formula, symmetry, system, functional, result
CaZn4Si3, "P4/mmm, No. 123", "As incorporated on the Si sublattice (As_Si) (5-fold site), 8.33% As", HSE12s, electronic density of states near the Fermi level (within about 0.4 eV) 0.143 states/eV per atom
Cu3Ga8Ge4, C2, -, HSE, electronic density of states near the Fermi level (within about 0.4 eV) 0.242 states/eV per atom
Sc8C3Se3O, "R-3m, No. 166", "neutral Sc self-interstitial (Sc_i), 30-atom cell", r²SCAN, electronic density of states near the Fermi level (within about 0.4 eV) 0.389 states/eV per atom
SrCaGaSi, "Amm2, No. 38", "Na incorporated on the Ca sublattice (Na_Ca), 1 in 7", r2SCAN+SOC, electronic density of states near the Fermi level (within about 0.4 eV) 0.364 states/eV per atom
Ca2RuZn3, R-3m, "Eu substituting for Ca, 1 in 8", GGA-PBEsol, electronic density of states near the Fermi level (within about 0.4 eV) 0.685 states/eV per atom; electron spin polarization in an energy window around EF 24.74 %; total spin magnetic moment of the cell 7.034 μ_B; highest spin moment of any atom 6.738 μ_B
Ba2Nb5O9, "P4/mmm, No. 123", "Hf incorporated on the Ba sublattice (Hf_Ba), 1 in 4", r²SCAN, electronic density of states near the Fermi level (within about 0.4 eV) 0.252 states/eV per atom
CuAu2Te4, C2/m, "Br substituting for Te (7-fold site), 1 in 16", optB88-vdW, electronic density of states near the Fermi level (within about 0.4 eV) 0.481 states/eV per atom
vanadium trifluoride (VF3), "Pm-3m, No. 221", "neutral H interstitial (H_i), 32-atom cell", HSE, electronic density of states near the Fermi level (within about 0.4 eV) 0.000 states/eV per atom; total spin magnetic moment of the cell 15 μ_B; highest spin moment of any atom 1.654 μ_B